{"compound": "Y5AuTe4 (yttrium gold telluride)", "space_group": "P-1", "method": "r2SCAN", "crystal density [g/cc]": 6.56, "E_compound − E_competing phases [meV per atom]": 3, "cohesive energy [eV atom⁻¹]": 4.78, "electronic density of states at the Fermi level N(EF) [per eV per atom]": 0.34}
{"compound": "Zr5Te", "space_group": "C2/m", "method": "r2SCAN", "rigidity modulus [GPa]": 29, "modulus of elasticity in tension [GPa]": 79}
{"compound": "V20FeSi4C7", "space_group": "Cmm2", "system": "(1 1 2) slab", "method": "r2SCAN", "γ_surf [J m-2]": 2.82}
{"compound": "CdGa2SnO6 (cadmium gallium tin oxide)", "space_group": "R3", "method": "an optimally tuned hybrid (PBE-based, with a spin-orbit correction)", "calculated lowest direct band gap minus fundamental band gap from the optimally tuned hybrid [eV]": 0.06}
{"compound": "YNiSi (yttrium nickel silicide)", "space_group": "Pnma", "system": "compare: structure", "method": "RPBE", "volume V from the Hammer–Hansen–Nørskov functional (RPBE) [Å^3/atom]": 17.58, "formation energy computed using the RPBE functional [eV atom⁻¹]": -0.800}
{"compound": "CaNi2SiP", "space_group": "P4/nmm", "system": "(1 0 0) slab, no spin", "method": "r2SCAN", "γ_surf [J m-2]": 1.39}
{"compound": "Cs2Mg(SeO4)2·6H2O", "space_group": "P21/c", "method": "r2SCAN", "compression modulus [GPa]": 24}
{"compound": "Ti7V(CO3)16", "space_group": "P-1", "method": "r2SCAN", "formation enthalpy [eV atom⁻¹]": -1.94}